{"compound": "α-cristobalite SiO₂(101) slab with single (Q3) silanols at a coverage of 4.9 nm⁻²", "system": "C atom (in C7H9Ru; bonded to 3 H and C) of the adsorbed product of the step O-H* + Ru(EtCp)(dmpd) → O-Ru(EtCp)* + Hdmpd (dmpd = 2,4-dimethylpentadienyl), coverage 0.61 × 10¹⁴ cm⁻²", "method": "HSE06 ΔSCF on r²SCAN+rVV10 geometries", "remark": "its lab check passed, but had no case like this; the product may have lower forms", "C 1s XPS binding energy referred to the vacuum level of the surface before adsorption and calibrated to a single measured peak [eV]": 290.19}